Simulation summary

According to DFT-PBEsol, the noncentrosymmetric orthorhombic Pca2₁ polymorph of HfO2 (pinned to the (001) surface mesh of the polar phase at +3% biaxial strain, own lowest-energy film orientation) (remark: not checked against measurements) has an energy relative to the polar Pca21 film of -20.8 meV per formula unit. According to r2SCAN+rVV10, Hf0.5Zr0.5O2 + 6.25 at.% Sc (cation basis), orthorhombic Pbca, antipolar, with 1.56% of O sites empty to balance the dopant charge (epitaxially strained to the (111) plane of the polar phase at 0% biaxial strain, in its own lowest-energy orientation, single Hf15Zr15Sc2O63 SQS) (remark: not checked against measurements) has an energy relative to the polar Pca21 film of -13.7 meV per formula unit. According to DFT (LDA), HfO2 in the tetragonal P42/nmc phase with 6.25% cerium substitution on the cation sublattice (epitaxially strained to the (111) plane of the polar phase at -3% biaxial strain, in its own lowest-energy orientation, single Hf30Ce2O64 SQS) (remark: the same calculation in r2SCAN+rVV10 missed its lab check; the tetragonal cell is distorted, and is tetragonal only on average) has an energy relative to the polar Pca21 film of -33.3 meV per formula unit. According to HSE06 on r2SCAN+rVV10 geometries, Hf0.5Zr0.5O2 in the tetragonal P42/nmc structure with Ca replacing 3.12% of the cations, charge-balanced by vacancies on 1.56% of the O sites (epitaxially strained to the (001) plane of the polar phase at -3% biaxial strain, in its own lowest-energy orientation, single Zr16Hf15CaO63 SQS) (remark: the same calculation in r2SCAN+rVV10 missed its lab check) has an energy relative to the polar Pca21 film of 1.6 meV per formula unit.